Calculated properties

hexagonal gallium(III) nitride, defect pair of B substituting for Ga and Li substituting for Ga, net magnetization 0 μB (q = 0), 1 μB (q = -1) by HSE06 hybrid DFT (remark: the same atoms are lower as another defect; a lower electronic state was found; such values missed their lab check) → relaxation energy in charge state 0, from the equilibrium geometry of charge state -1 1.23 eV
ferroelectric orthorhombic hafnium dioxide, La substituting for Hf, charge +1, spin 1, about C1 symmetry, nucleus: O with 1 O at 2.08 Å and 4 Hf at 2.20 to 2.30 Å, 6.36 Å from the atom with the most spin by PBEsol on HSE06 geometries (remark: a lower, rearranged state exists; the defect's images may have set the spin's place; the electron may be partly the host's own) → ¹⁷O A$_{iso}$ -22.6 MHz, axial component of the ¹⁷O hyperfine tensor, (A∥ − A$_{iso}$)/2 -27.0 MHz, C$_Q$(¹⁷O) -4.97 MHz, site spin magnetisation (Voronoi-cell integration) 0.340 electrons
added molybdenum atom in amorphous SiO$_2$ of low density, ground-state site in each structural model, averaged over models by r2SCAN meta-GGA (remark: not checked against measurements; the glass is a bond-switching model) → ε(2+/+) − E$_v$ 2.30 eV, ε(+/0) − E$_v$ 3.63 eV
interstitial F in a stack of monoclinic HfO2(001) between TiN(111) electrodes, 1.3 Å from the electrode's outer plane at interface 1, 6.3×10¹³ per cm² by LAK (remark: one site in one model) → number of electrons the electrode gains from the defect, from Bader analysis -0.46, Bader charge on F -0.85 e
Y+W co-substituted HfO$_2$ with the tetragonal P42/nmc structure (cation-site fractions: 12.5% Y, 6.25% W), zero external stress, random alloy modelled by one Hf$_{26}$Y$_4$W$_2$O$_{64}$ SQS by HSE06 hybrid DFT (remark: not checked against measurements; the tetragonal cell is distorted, and is tetragonal only on average) → calculated band-gap energy (counting any defect levels) 4.58 eV
SiHCl$_3$* → SiHCl$_2$* + Cl* on Si-terminated CoSi$_2$(111) with 9.0 Cl nm⁻² preadsorbed, supercell area of 1.12 nm² by optB88-vdW//rev-vdW-DF2 (remark: the same calculation in rev-vdW-DF2 missed its lab check on clean surfaces' barriers; the barrier may be too high, as the path starts above the reactants' lowest state; the saddle has no imaginary mode on a rigid slab; may include a further rebuilding of the surface; the saddle is mainly another motion than the bond's breaking) → energy of the activated complex relative to the reactant in the gas phase 3.37 eV, coverage-induced shift of the transition-state energy from its clean-surface value, both relative to the gas phase 2.76 eV
Mg_4 cluster adsorbed on Ta(110), adsorption only, no surface reaction by RPBE (remark: the same calculation in r2SCAN+rVV10 missed its lab check; a larger cell may hold a lower, longer shape) → heaped or upright form energy, taken relative to the flat-lying form 1.13 eV
4H-SiC [P63mc], Rh on Si's site, 4H polytype, charge -1, spin 1, on the hexagonal site of Si, about Cs symmetry by PBEsol on HSE06 geometries (remark: the ground state is unsure) → total spin-up minus spin-down population of the C atoms 0.86 electrons, total spin-up minus spin-down population of the Rh atoms 0.73 electrons, total spin-up minus spin-down population of the Si atoms 0.41 electrons
pristine (100) face of MgO, ordered monolayer of the phosphonic acid C6H7O3P (R-PO(OH)2 → RPO3H* + H*, R = phenyl, H* on a surface anion) by rev-vdW-DF2 (remark: not checked against measurements; a small difference, which magnifies errors; at one density or more, protons moved, so the layer isn't quite the equation's product; at one density or more, the molecules pull a cation off the surface, and may etch it) → differential reaction energy per molecule from 3.25 to 3.79 molecules/nm² (negative = favorable) -4.8 eV, differential reaction energy per molecule from 3.79 to 4.55 molecules/nm² (negative = favorable) -3.1 eV
SiO$_2$ film on (1-100)-oriented 4H-SiC, C atom (bonded to 1 O at 1.52 Å and 3 Si at 1.89 to 1.93 Å; 2.1 Å from the defect's centre; 0.3 Å into the 4H-SiC from the interface) at interstitial H (charge +1; 1.3 Å into the amorphous SiO2 from the interface) in a stack by HSE06 hybrid DFT (remark: one small model of the interface) → carbon partial atomic charge (IAO scheme, ground state) -0.62 e
amorphous In-Ga-Zn-O (In:Ga:Zn = 4:1:1), O atom (bonded to 2 In and 1 Ga; 2.87 Å from the defect) at interstitial H (charge +1; as a hydroxyl; nearest metals In at 2.5 Å, In at 2.5 Å, In at 2.8 Å, In at 3.0 Å and In at 3.3 Å) by r2SCAN meta-GGA (remark: such values missed their lab check; a learned potential made the glass) → ¹⁷O quadrupolar coupling constant C_Q 4.32 MHz, asymmetry η$_Q$ of the quadrupole coupling tensor 0.83
the gas-phase protolysis Ru(MeCp)2 + N2H4 → Ru(NH2NH)(MeCp) + MeCpH, MeCpH: 1-methylcyclopentadiene by PBE0-D3(BJ)//ωB97X-D3(BJ) (remark: the same calculation in ωB97M-V missed its lab check on transition metals' reaction enthalpies) → molar reaction enthalpy Δ$_r$H at T = 298 K 232.3 kJ/mol
fluorinated bixbyite Y$_2$O$_3$(111) at a bridging F coverage of 3.1 nm⁻², surface O atom (bonded to H and 3 Y; 0.7 Å below the adsorbate-free surface's top heavy atom) beside reacted hexafluoroacetylacetone (enol) (split into C5HF6O2 (on Y) and H (on O)), adsorbed at a surface density of 0.52 × 10¹⁴ per cm² by HSE06 ΔSCF on r2SCAN+rVV10 geometries (remark: its lab check passed, but had no case like this; other products may be lower) → O 1s binding energy (referenced to the vacuum level of the adsorbate-free surface, calibrated to one measured line) 536.50 eV, O 1s chemical shift referenced to the substrate's own O 1s line 2.58 eV
α-cristobalite SiO$_2$(101) with a single-silanol density of 4.9 nm⁻², reaction Sn-O-H* + SiCl4 → Sn-O-SiCl3* + HCl (next cycle's ligand exchange; following O-H* + SnCl4 → O-SnCl3* + HCl and then O-SnCl3* + H2O → O-SnCl2(OH)* + HCl and then O-SnCl2(OH)* + H2O → O-SnCl(OH)2* + HCl and then O-SnCl(OH)2* + H2O → O-Sn(OH)3* + HCl; the grafted Sn is bonded to one O and one OH of the surface), cell area 1.63 nm² by RPBE//r2SCAN+rVV10 (remark: r2SCAN+rVV10 missed its lab check on barriers; a higher saddle may lie on the way; the starting surface has a lower form) → E$_a$ (from the adsorbed state) 0.66 eV, transition-state energy relative to the separated reactants 0.94 eV, reverse barrier from the adsorbed products 1.02 eV, effective activation barrier E$_{eff}$ (maximum height of any state above any preceding state, desorption included) 0.94 eV
IrAl [Pm-3m], He diffusing interstitially, in a 1 bar helium atmosphere, treated as a dilute solid solution with no compound phases by r2SCAN+rVV10 + harmonic transition-state theory on rescaled r2SCAN geometries and vibrations (remark: not checked against measurements; the real crystal is probably full of vacancies, unlike this ideal one) → log₁₀[Φ/(atoms m⁻¹ s⁻¹)] at 100 °C -76.4, log₁₀[Φ/(atoms m⁻¹ s⁻¹)] at 400 °C -34.8, log₁₀[Φ/(atoms m⁻¹ s⁻¹)] at 800 °C -15.5
free-standing (-111) slab of monoclinic (P21/c) HfO$_2$ with 6 cation layers, 2 H$_2$O adsorbed per face, 2 Gd for Hf and 1 O vacancy per 44 Å² cell, dopants in the second cation layer by r2SCAN+rVV10 (remark: not checked against measurements; sensitive to the arrangement of H; the k-mesh can miss a band edge; 4f levels left out) → vacuum level on the side nearer the dopants minus the valence band edge energy 6.17 eV, ionization energy I of the face farther from the dopants 6.52 eV, surface electron affinity on the side of the slab closer to the dopants 1.55 eV, depth of the conduction band minimum below the vacuum level of the far face 1.90 eV, calculated band-gap energy (counting any surface states) 4.62 eV